Calculated properties

With GFN1-xTB (tight binding), we obtain for cubic Ge$_{7}$C (space group P-43m) a volume of 21 Å³ per atom.

With r2SCAN, we obtain for a (001)-oriented orthorhombic W$_{2}$MoSi$_{6}$ surface (space group Immm) (19.4 Å slab) (remark: doubtful: it includes the strain energy of another functional's geometry) a surface energy of 2.9 J/m².

With SevenNet-l3i5+D3(BJ) (machine-learned potential), we obtain for a neutral Se-on-Cd antisite defect ($\mathrm{Se_{Cd}}$) (site 3 of 4) in rhombohedral Cd$_{6}$Se$_{5}$Te (space group R3) (vs. pure elements, 24 atoms/cell) a formation energy of 2.2 eV.

With PET-OMat-S (machine-learned potential), we obtain for triclinic MgZnGeSiN$_{4}$ (space group P1) a volume of 11 Å³ per atom.

With PBE+D3, we obtain for monoclinic MgHg$_{2}$Zn$_{3}$S$_{6}$ (space group Cm) a calculated widest gap near the Fermi level of 1.010 eV and a calculated gap between filled and empty levels of 1.010 eV.

Calculations on a sheet of rhombohedral PtNiSe$_{2}$ (space group R3m) (4 monolayers) with LDA yield a density of states within about 0.2 eV of the Fermi level of 0.589 states/eV per atom.

With LDA, we obtain for a (100)-oriented orthorhombic Ag$_{2}$Ti$_{2}$SiGe surface (space group Pmn2$_{1}$) (3.8 Å slab) (remark: doubtful: it includes the strain energy of another functional's geometry) a surface energy of 1.7 J/m².

With PBEsol, we obtain for trigonal RuCoCu$_{2}$ (space group P3m1) a formation energy of 0.2 eV per atom.

With PBEsol, we obtain for GeS (space group R3m) a lattice constant a of 3.760 Å and a lattice constant c of 9.405 Å.

Experimentally, NbC (Fm-3m) has a = 4.461 Å (γ, fcc (rock-salt)) and a density of 7.78 g/cm³ (B1 (rock salt)). With PBE, we obtain for rock-salt NbC a lattice constant a of 4.483 Å, a density of 7.736 g/cm³, a mean distance to the nearest neighbour of 2.241 Å and a shortest distance between two atoms of 2.241 Å.

With optB88-vdW, we obtain for a sheet of monoclinic NbWS$_{2}$Se$_{2}$ (space group Cm) (1-layer slab) (remark: doubtful) a work function of 6.0 eV.

Calculations on hexagonal CsInO$_{2}$ (space group P6$_{3}$/mmc) with PBEsol yield a lattice constant a of 3.416 Å and a lattice constant c of 13.22 Å.

With PBE, we obtain for a neutral vacancy on the Ti sublattice ($\mathrm{V_{Ti}}$) in FeB-type TiSi (32-atom supercell) a density of states within about 0.4 eV of the Fermi level of 0.480 states/eV per atom.

With PBEsol, we obtain for Pd replacing Ru ($\mathrm{Pd_{Ru}}$) in orthorhombic Ru$_{2}$Pt (space group Immm) (1 out of 18) a density of states within about 0.4 eV of the Fermi level of 0.980 states/eV per atom.

With LDA, we obtain for VCrB4 (space group Immm) a density of states within about 0.4 eV of the Fermi level of 0.495 states/eV per atom.

Calculations on Hf replacing Ti ($\mathrm{Hf_{Ti}}$) in monoclinic TiNbSi$_{4}$ (space group C2) (1 out of 5) with PBE yield a density of states within about 0.4 eV of the Fermi level of 0.397 states/eV per atom.